compound & case & method & remark & density [g cm⁻³] & effective polar-mode frequency [cm⁻¹] \\
\hline
t-HfO₂:Sc (P42/nmc) with 6.25% Sc on the cation sublattice and 1.56% charge-compensating V_O on the O sublattice & +1% biaxial strain relative to the polar phase's (111) plane, lowest-energy orientation for this phase, one Hf₃₀Sc₂O₆₃ SQS cell & r2SCAN+rVV10 & the tetragonal cell is distorted, and is tetragonal only on average & 10.104 & 248 \\